baddeleyite-type (P21/c) Hf0.5Zr0.5O2 with La substituting 6.25% of the cations, dopant-compensating vacancies on 1.56% of the O sites and additional uncompensated vacancies on 3.12% of the O sites, cell and ions relaxed to zero stress, single Hf15Zr15La2O61 SQS cell by r2SCAN+rVV10 -> average Bader charge of Hf 2.65 e, average Bader charge of O -1.35 e